According to r2SCAN+D3(BJ), TiSe5 (space group No. 63) (biaxially strained by +2.4% in the (010) plane) (remark: doubtful) has a k at 589 nm of 2.429. According to PBEsol+DMFT, Sr2CuP2O8 (space group C2/m) has a maximum long-time d-shell magnetic moment in the paramagnetic phase of 0.857 Bohr magnetons and a maximum instantaneous local moment of a d shell of 0.937 Bohr magnetons.